Computed values

| crystal | system | method | remark | result |
|---|---|---|---|---|
| gaseous GaH3(thf)⁻ | doublet, in loosely held pieces, anion of: trihydrido(tetrahydrofuran)gallium | ωB97X-D3(BJ) | the ion is at best metastable | closest Ga-H distance 1.621 Å; Ga–O distance 4.974 Å |
| gaseous GaH2(OH)⁻ | doublet, anion of: dihydrido(hydroxo)gallium | ωB97X-D3(BJ) | - | shortest distance from the central gallium atom to a ligand hydrogen atom 1.616 Å; max. central atom-ligand distance d(Ga-H) 1.631 Å; Ga–O distance 1.891 Å; bond angle ∠(H–Ga–H) 114 degrees; θ$_{min}$(H–Ga–O) 107 degrees; largest H–Ga–O bond angle 109 degrees |
| gaseous GaH3(AsH3)⁻ | doublet, in loosely held pieces, anion of: (arsine)trihydridogallium | ωB97X-D3(BJ) | - | closest Ga-H distance 1.611 Å; Ga–As distance 3.771 Å |
| gaseous GaH3(NHMe2)⁺ | doublet, in loosely held pieces, cation of: (dimethylamine)trihydridogallium | ωB97X-D3(BJ) | - | closest Ga-H distance 1.593 Å; Ga–N distance 3.814 Å |